Calculated properties

MoSiAs in P4/nmm, Al replacing Si (AlSi), 1/8 substitution by PW91 => density of states within about 0.4 eV of the Fermi level 0.530 states/eV per atom
Cs2ZrPAs(100) surface in Immm, film thickness 10.4 Å by LDA => density of states within about 0.2 eV of the Fermi level 0.843 states/eV per atom
Al2SeS in P63mc, two-dimensional (2D) nanosheet, 3-layer by r²SCAN+rVV10 => hole mass (harmonic mean over directions) 5.080 m_e
HfTi3N2 in Amm2 by PBE => density of states within about 0.2 eV of the Fermi level 0.470 states/eV per atom
LaFe2P2, (101) slab, approximately 7 Å thick, indexed in the ordered unit cell, with Bi on the outermost P sites by MS2 => magnetic moment 0.72 μB/atom
In4Sb2AsP in P-42m by LDA (remark: doubtful: it includes the strain energy of another functional's geometry) => formation energy -0.09 eV/atom
Ag3NbTeS3 in R3m by PBEsol => volume 26.9 Å³/atom
InAlAsSb in Pmm2, Ge replacing As (GeAs), 25% Ge substitution by PBEsol => lattice constant a 4.278 Å, lattice constant b 4.338 Å, lattice constant c 6.149 Å, mean distance from the doped site to its 4 nearest neighbours 2.544 Å, change in volume per atom 0.120 %
cristobalite-type germanium(IV) oxide(001) surface in P41212, film thickness 7.2 Å by PBE => electron affinity 5.77 eV
GaAlO3 in Cm, Ge replacing Al (GeAl) (4-fold site), 25% Ge substitution by PBE+D3(BJ) (remark: doubtful: the moment doesn't fit the electron count, so bands are partly filled on this k-mesh) => net spin moment of the cell 0.531 μB, largest spin moment on one atom 0.116 μB
NaLiSiH6 in F-43m, neutral H vacancy (VH), 36-atom supercell by r2SCAN => mean outward shift of the defect site's first shell of neighbours -0.066 Å, largest shift of a host atom 0.120 Å
alpha-elemental iron(111) surface, film thickness 5.6 Å by PBEsol (remark: doubtful) => density of states within about 0.2 eV of the Fermi level 1.318 states/eV per atom, spin polarisation near the Fermi level -29.43 %